Simulation summary

crystal; space group; case; theory; remark; energy of formation [eV]
FeCo4Al5; P4/mmm; neutral Al vacancy (site 2 of 3), 40-atom cell, from the pure elements; DFT-r2SCAN; doubtful; 2.66
PtCaSr; F-43m, cubic; neutral calcium-on-strontium antisite defect, 48-site supercell, all Δμ = 0 relative to the elemental phases; DFT-r2SCAN; -; -0.20
Zn5MgS2Se4; Cm, monoclinic; neutral magnesium-on-zinc antisite defect (site 5 of 5), 24-site supercell, all Δμ = 0 relative to the elemental phases; DFT-HSE06; doubtful: it includes the strain energy of another functional's geometry; -0.99
Cu2Cs2SSe; Amm2, orthorhombic; neutral vacancy on the sulfur sublattice, 36-site supercell, all Δμ = 0 relative to the elemental phases; PET-OMat-S (machine-learned potential); -; 3.43
AlIn3P3Sb; Pm, monoclinic; neutral interstitial antimony, 32-site supercell, all Δμ = 0 relative to the elemental phases; DFT (LDA); doubtful: it includes the strain energy of another functional's geometry; 2.34
Ga9AgY2; P4/mmm, tetragonal; neutral vacancy on the yttrium sublattice, 24-site supercell, all Δμ = 0 relative to the elemental phases; DFT-HSE06; doubtful: it includes the strain energy of another functional's geometry; 2.82
In2BiTe; R-3m; neutral In vacancy, 28-atom cell, from the pure elements; DFT-r2SCAN; -; 0.88
ZrTiCN; R3m, rhombohedral; neutral vacancy on the titanium sublattice, 28-site supercell, all Δμ = 0 relative to the elemental phases; WC; doubtful: it includes the strain energy of another functional's geometry; 6.37